PbFeRuZr (F-43m) / AM05 / volume 16 A^3/atom
PdHfSi (C2/m) / DFT (LDA) (remark: doubtful: it includes the strain energy of another functional's geometry) / relative energy E_rel (reference: Pnma structure) 92.92 meV per atom
MgGeO3 ilmenite / PET-OMAD-S (machine-learned potential) / bulk elastic modulus 174 GPa [experimental value: bulk modulus = 195 GPa (ilmenite, powder, isothermal, diamond anvil cell XRD)]
Ag2SrP4 (I4/mmm) / PET-MAD-S 1.6 (machine-learned potential) / VRH shear modulus G 21.65 GPa / aggregate Young's modulus Y (VRH) 58.04 GPa / C11 104.1 GPa / C12 27.38 GPa / C13 44.93 GPa / C33 105.7 GPa
Zn2Hg4S3Se3 (P3m1) / DFT (LDA) / enthalpy of formation -0.4 eV per atom
SnSi7 (P-4m2), -1.2% biaxial strain in the (001) plane / DFT-PBEsol (remark: without LO-TO splitting) / highest phonon wavenumber at q = 0 (without LO–TO splitting) 493 cm⁻¹
wurtzite AlSb / hybrid DFT (HSE06) / calculated minimum direct band gap 1.595 eV [experimental value: AlSb (phase not stated): smallest direct gap = 2.3 eV (298 K, at zone centre)]
Ge4SSeTe2 (R-3m) / DFT-PBEsol / enthalpy of formation -0.2 eV per atom
RuNiPd8V2 (C2/m), +2.4% uniaxial strain along [010], other dimensions held / hybrid DFT (HSE06) / calculated VBM–CBM gap 0.0 eV
TaWGe2Si2 (Amm2) / PET-OMat-S (machine-learned potential) (remark: without LO-TO splitting) / highest phonon wavenumber at q = 0 (without LO–TO splitting) 337 cm⁻¹
KLaSn2O6 (Imm2) / BEEF-vdW / volume 14 A^3/atom
GaAuYMg (F-43m), -1% uniaxial strain along [110] / DFT (r2SCAN) / density 7.781 g/cm³ / average nearest-neighbor distance 2.960 Å / shortest Y–neighbor distance in the first coordination shell 2.969 Å / maximum first-shell Y–neighbour separation r_max 2.981 Å / average strain perpendicular to the loading direction 0.319 %
TiTa2W3 (P4/mmm) / optB86b-vdW / average DOS within approximately ±0.2 eV of the Fermi level 1.056 states/eV per atom
Zn4HgSeTe4 (Cm), -0.75% biaxial strain in the (001) plane / DSH / calculated VBM–CBM gap 1.6 eV
hexagonal PdTe, -2.25% uniaxial strain along [0001] / PET-OMat-S (machine-learned potential) (remark: without LO-TO splitting) / highest phonon wavenumber at q = 0 (without LO–TO splitting) 194 cm⁻¹
LiNbO3-type MgTiO3 (R3c), +2% uniaxial strain along [11-20] / PET-OMat-S (machine-learned potential) / elastic strain energy 2.898 meV per atom / axial stress under uniaxial loading (tensile positive) 4.373 GPa
Cu6SnWSe7S (R3m) / PET-MAD-S 1.6 (machine-learned potential) / VRH shear modulus G 21.03 GPa / aggregate Young's modulus Y (VRH) 55.75 GPa / highest Γ-point phonon frequency of the simulation cell 293.2 cm⁻¹ / ΔH_mix relative to Cu6SnWSe8 (F-43m) and Cu6SnWS8 (F-43m) 4.742 meV per atom / ν_VRH 0.326 / longitudinal acoustic velocity (polycrystalline average) 3.681 km s⁻¹
CuBO2 (C2/c) / HSE06+D3 / density 4.049 g/cm³ / average nearest-neighbor distance 1.576 Å / lattice constant a 5.714 Å / lattice parameter b 8.155 Å / length of lattice vector c 4.040 Å / cell angle beta (conventional cell) 112.1 degrees
Cu2W (I4/mmm) / hybrid DFT (HSE06) / enthalpy of formation 0.4 eV per atom
Nb5TiN6 (R32) / SevenNet-l3i5 (machine-learned potential) (remark: without LO-TO splitting) / highest phonon wavenumber at q = 0 (without LO–TO splitting) 610 cm⁻¹
Sn3Pd6Sr2Ba (C2/m) / DFT (r2SCAN) / bulk elastic modulus 61 GPa
Al2Ga3P2Sb3 (R3m), +1% biaxial strain in the (0001) plane, other dimensions held / DFT (r2SCAN) (remark: without LO-TO splitting) / highest phonon wavenumber at q = 0 (without LO–TO splitting) 380 cm⁻¹
GaNb (Cmcm) / PBEsol+DMFT / largest lasting magnetic moment of any d shell in the paramagnetic regime 0.000 Bohr magnetons / largest instantaneous d-shell moment m_inst 1.734 Bohr magnetons / quasiparticle mass renormalisation 1.111
SnGaCu2Sr (Imm2), on the lattice of SrAg2GaSn / PET-MAD-S 1.6 (machine-learned potential) (remark: without LO-TO splitting) / highest phonon wavenumber at q = 0 (without LO–TO splitting) 154 cm⁻¹